Computed values

Calculations on a Ta substitutional on Li in rhombohedral lithium niobate (R3c) with r2SCAN with HSE06 band edges + a polaron self-interaction correction (remark: a charge may not be stable) yield a zero-phonon line for hole capture in charge state +3 of 4.08 eV, a structural relaxation energy after a defect of charge +3 captures a hole of 0.81 eV, a mean energy of the phonons coupled to hole capture by a centre of charge +3 of 91 meV, a Huang–Rhys factor S (lower bound, hole capture, q = +3) of 8.9, a classical activation barrier to radiationless hole capture at a centre of charge +3 of 3.32 eV and a luminescence band width at room temperature for capture of a hole by the defect with charge +3 of 0.66 eV.

With r2SCAN+rVV10 with HSE06 band edges, we obtain for a P substitutional on In in ordered In0.75Al0.25As (P-43m) (alloy with an ordered atomic arrangement) a zero-phonon line for hole capture in charge state +1 of 0.58 eV, a structural relaxation energy after a defect of charge +1 captures a hole of 0.19 eV, a mean energy of the phonons coupled to hole capture by a centre of charge +1 of 24 meV, a Huang–Rhys factor S (lower bound, hole capture, q = +1) of 8.0, a classical activation barrier to radiationless hole capture at a centre of charge +1 of 0.20 eV and a luminescence band width at room temperature for capture of a hole by the defect with charge +1 of 0.24 eV.

With hybrid DFT (HSE06), we obtain for Ta in an interstitial position in zincblende Ge0.5Si0.5 (F-43m) (remark: a lower state may be missing; this method missed its lab check on levels) a ZPL of the conduction-band-to-defect transition (initial charge state +1) of 0.58 eV, a lattice reorganization energy λ (e⁻ capture, initial q = +1) of 0.13 eV, a ⟨ħω⟩ (e⁻ capture, initial q = +1) of 26 meV, a Huang–Rhys factor S (lower bound, electron capture, q = +1) of 5.1, a classical ΔEb for nonradiative electron capture at charge +1 of 0.37 eV and an emission maximum assuming radiative electron capture by a center of charge +1 of 0.45 eV.

Calculations on Co in an interstitial position in zincblende boron arsenide with hybrid DFT (HSE06) (remark: a lower state may be missing; this method missed its lab check on levels) yield a zero-phonon line for hole capture in charge state 0 of 1.21 eV, a structural relaxation energy after a defect of charge 0 captures a hole of 0.08 eV, a peak photon energy emitted if hole capture by the 0 charge state is radiative of 1.13 eV and a luminescence band width at room temperature for capture of a hole by the defect with charge 0 of 0.15 eV.

Calculations on a K substitutional on Ga in beta-gallium oxide (C2/m) (4i Wyckoff site, 6 O neighbours, mean distance 2.00 Å) with r2SCAN with HSE06 band edges + a polaron self-interaction correction (remark: a lower state may be missing) yield a ZPL of the conduction-band-to-defect transition (initial charge state -1) of 2.12 eV, a lattice reorganization energy λ (e⁻ capture, initial q = -1) of 1.10 eV, a ⟨ħω⟩ (e⁻ capture, initial q = -1) of 58 meV, a Huang–Rhys factor S (lower bound, electron capture, q = -1) of 19.0, a classical ΔEb for nonradiative electron capture at charge -1 of 0.23 eV and a luminescence band width at room temperature for capture of an electron by the defect with charge -1 of 0.66 eV.

Calculations on C in an interstitial position in monoclinic zirconia (P21/c) with r2SCAN with HSE06 band edges (remark: a lower state may be missing; a charge may not be stable) yield a zero-phonon line for hole capture in charge state +1 of 3.45 eV, a structural relaxation energy after a defect of charge +1 captures a hole of 1.46 eV, a mean energy of the phonons coupled to hole capture by a centre of charge +1 of 77 meV, a Huang–Rhys factor S (lower bound, hole capture, q = +1) of 19.0, a classical activation barrier to radiationless hole capture at a centre of charge +1 of 0.68 eV and a luminescence band width at room temperature for capture of a hole by the defect with charge +1 of 0.83 eV.

With r2SCAN+rVV10 with HSE06 band edges, we obtain for a C substitutional on S in 2H-molybdenum disulfide (P63/mmc) a ZPL of the conduction-band-to-defect transition (initial charge state 0) of 0.76 eV, a lattice reorganization energy λ (e⁻ capture, initial q = 0) of 0.09 eV, a ⟨ħω⟩ (e⁻ capture, initial q = 0) of 57 meV, a Huang–Rhys factor S (lower bound, electron capture, q = 0) of 1.7, a classical ΔEb for nonradiative electron capture at charge 0 of 1.20 eV and a luminescence band width at room temperature for capture of an electron by the defect with charge 0 of 0.19 eV.

Calculations on Cl on O's site in YAG (Y3Al5O12) (Ia-3d) with hybrid DFT (HSE06) (remark: a lower state may be missing; a charge may not be stable; this method missed its lab check on levels) yield a zero-phonon line for hole capture in charge state 0 of 5.95 eV, a structural relaxation energy after a defect of charge 0 captures a hole of 0.95 eV, a mean energy of the phonons coupled to hole capture by a centre of charge 0 of 62 meV, a Huang–Rhys factor S (lower bound, hole capture, q = 0) of 15.2, a classical activation barrier to radiationless hole capture at a centre of charge 0 of 6.62 eV and a peak photon energy emitted if hole capture by the 0 charge state is radiative of 5.00 eV.

With hybrid DFT (HSE06), we obtain for a W substitutional on Zr in ordered Hf0.5Zr0.5O2 (P-1) (alloy with an ordered atomic arrangement) a zero-phonon line for hole capture in charge state +1 of 2.83 eV, a structural relaxation energy after a defect of charge +1 captures a hole of 0.88 eV, a mean energy of the phonons coupled to hole capture by a centre of charge +1 of 80 meV, a Huang–Rhys factor S (lower bound, hole capture, q = +1) of 11.1, a classical activation barrier to radiationless hole capture at a centre of charge +1 of 1.07 eV and a peak photon energy emitted if hole capture by the +1 charge state is radiative of 1.95 eV.

With DD-RSH-CAM, we obtain for C in an interstitial position in rutile (titanium dioxide) (remark: a lower state may be missing; this method missed its lab check on levels) a zero-phonon line for hole capture in charge state +3 of 3.16 eV, a structural relaxation energy after a defect of charge +3 captures a hole of 1.23 eV, a mean energy of the phonons coupled to hole capture by a centre of charge +3 of 84 meV, a Huang–Rhys factor S (lower bound, hole capture, q = +3) of 14.7, a classical activation barrier to radiationless hole capture at a centre of charge +3 of 0.75 eV and a peak photon energy emitted if hole capture by the +3 charge state is radiative of 1.92 eV.

Calculations on a Ni substitutional on Sc in ordered Sc0.125Al0.875N (Cm) (alloy with an ordered atomic arrangement) with hybrid DFT (HSE06) (remark: this method missed its lab check on levels) yield a ZPL of the conduction-band-to-defect transition (initial charge state 0) of 2.91 eV, a lattice reorganization energy λ (e⁻ capture, initial q = 0) of 0.69 eV, a ⟨ħω⟩ (e⁻ capture, initial q = 0) of 90 meV, a Huang–Rhys factor S (lower bound, electron capture, q = 0) of 7.6, a classical ΔEb for nonradiative electron capture at charge 0 of 1.79 eV and an emission maximum assuming radiative electron capture by a center of charge 0 of 2.22 eV.

Calculations on a B substitutional on Al in α-aluminum fluoride (R-3c) with r2SCAN with HSE06 band edges + a polaron self-interaction correction yield a ZPL of the conduction-band-to-defect transition (initial charge state +1) of 6.84 eV, a lattice reorganization energy λ (e⁻ capture, initial q = +1) of 2.19 eV, a ⟨ħω⟩ (e⁻ capture, initial q = +1) of 67 meV, a Huang–Rhys factor S (lower bound, electron capture, q = +1) of 32.8, a classical ΔEb for nonradiative electron capture at charge +1 of 2.48 eV and a luminescence band width at room temperature for capture of an electron by the defect with charge +1 of 0.97 eV.

Calculations on Co in an interstitial position in boron carbide (Cm) with DD-RSH-CAM (remark: a lower state may be missing; this method missed its lab check on levels) yield a zero-phonon line for hole capture in charge state 0 of 2.47 eV, a structural relaxation energy after a defect of charge 0 captures a hole of 0.46 eV, a mean energy of the phonons coupled to hole capture by a centre of charge 0 of 76 meV, a Huang–Rhys factor S (lower bound, hole capture, q = 0) of 6.0, a classical activation barrier to radiationless hole capture at a centre of charge 0 of 2.21 eV and a peak photon energy emitted if hole capture by the 0 charge state is radiative of 2.02 eV.

Calculations on interstitial Al in beta-MoSi2 (P6222) with hybrid DFT (HSE06) (remark: an unsure finite-size correction; a charge may not be stable; a lower state may be missing; the guest may have taken a host atom's site; this method missed its lab check on levels) yield a ZPL of the conduction-band-to-defect transition (initial charge state +2) of 0.28 eV, a lattice reorganization energy λ (e⁻ capture, initial q = +2) of 0.07 eV, an emission maximum assuming radiative electron capture by a center of charge +2 of 0.21 eV and a luminescence band width at room temperature for capture of an electron by the defect with charge +2 of 0.15 eV.

With hybrid DFT (HSE06), we obtain for interstitial Zn in 2H-WSe2 (P63/mmc) (remark: a lower state may be missing; this method missed its lab check on levels) a zero-phonon line for hole capture in charge state 0 of 0.86 eV, a structural relaxation energy after a defect of charge 0 captures a hole of 0.02 eV, a peak photon energy emitted if hole capture by the 0 charge state is radiative of 0.84 eV and a luminescence band width at room temperature for capture of a hole by the defect with charge 0 of 0.08 eV.

Calculations on vanadium (V, which isn't a vacancy) on B's site in h-BN (P63/mmc) with hybrid DFT (HSE06) (remark: this method missed its lab check on levels) yield a ZPL of the conduction-band-to-defect transition (initial charge state +1) of 3.49 eV, a lattice reorganization energy λ (e⁻ capture, initial q = +1) of 0.45 eV, a ⟨ħω⟩ (e⁻ capture, initial q = +1) of 140 meV, a Huang–Rhys factor S (lower bound, electron capture, q = +1) of 3.2, a classical ΔEb for nonradiative electron capture at charge +1 of 5.15 eV and an emission maximum assuming radiative electron capture by a center of charge +1 of 3.04 eV.